GaRuSr2 (R3m, No. 160) was studied in HSE06, where its DOS within ~0.2 eV of EF equals 0.596 states/eV per atom and its mean carrier speed at the Fermi energy equals 5.024 10⁵ m/s.

AgHf4N2S (P-6m2, No. 187) was studied in PET-OMat-S (machine-learned potential) (remark: without LO-TO splitting), where its top zone-centre optical mode equals 523 cm-1.

Within r²SCAN, LaCoAl5 (P4/mmm) is found to have a lowest zone-center optical phonon frequency (negative if imaginary) of 130.8 cm-1.

Al6NP4As (P3m1, No. 156) was studied in HSE06, where its formation energy per atom equals -0.64 eV per atom.

Within PBEsol, InTl2Cs3O6 (C2/m, No. 12) is found to have a G_Hill of 32.23 GPa, an aggregate Young's modulus Y (VRH) of 85.64 GPa, a maximum phonon frequency at Γ (simulation cell) of 426.2 cm-1, a mixing energy relative to CsTlO2 and CsInO2 in the R-3m structure of 0.593 meV per atom, a Poisson's ratio (Hill) of 0.329 and a vL (polycrystal) of 3.959 km s⁻¹.

TiCu4Al (F-43m) was studied in PET-MAD-S 1.6 (machine-learned potential), where its vL (polycrystal) equals 5.695 km s⁻¹, its transverse wave speed cT in a polycrystalline solid equals 2.946 km s⁻¹ and its elastic-constant Debye temperature TD equals 417.6 K.

CuPdBa2Sb2 (P-6m2, No. 187) was studied in HSE06, where its V/N equals 29.8 Å³/atom.

Within PBEsol, ZnSc3N (Pm-3m, No. 221) is found to have a formation energy per atom of -1.04 eV per atom.

Within r²SCAN, GaAl3C2O2 (Fmm2, No. 42) (-0.8% uniaxial strain parallel to [010]) is found to have a lowest zone-center optical phonon frequency (negative if imaginary) of 169.9 cm-1, an ε∞ (isotropic average) of 5.197 and a zero-frequency electronic refractive index (directional average) of 2.280.

ZnCd3Se4 (P-4m2, No. 115) was studied in Stillinger-Weber (force field), where its bulk elastic modulus equals 56 GPa.

ZnSr (R-3m, No. 166) was studied in BEEF-vdW, where its calculated band gap equals 0.00 eV.

Within HSE12, Fe3WSi2 (P4/mmm, No. 123) (-0.75% uniaxial strain parallel to [100]) is found to have a calculated band gap of 0.00 eV.

CsSnH (Ama2) was studied in BEEF-vdW, where its formation energy per atom equals -0.21 eV per atom.

Within SevenNet-0 (machine-learned potential), CuYOTe (P4/nmm, No. 129) is found to have a bulk elastic modulus of 81 GPa.

Within PBEsol, Pd2Mo (Immm, No. 71) is found to have a DOS within ~0.2 eV of EF of 0.685 states/eV per atom, a mean carrier speed at the Fermi energy of 4.625 10⁵ m/s, a Drude plasma energy ħω_p averaged over directions of 5.608 eV and a direction-averaged ρλ of 8.378 10⁻¹⁶ Ω m².

B19 IrW (+1.5% (100) biaxial strain, out-of-plane dimension fixed) was studied in MS1, where its DOS within ~0.2 eV of EF equals 0.608 states/eV per atom, its mean carrier speed at the Fermi energy equals 5.713 10⁵ m/s, its total energy per atom referenced to zero strain equals 17.05 meV per atom and its avg. in-plane stress (+ = tension) equals 12.19 GPa.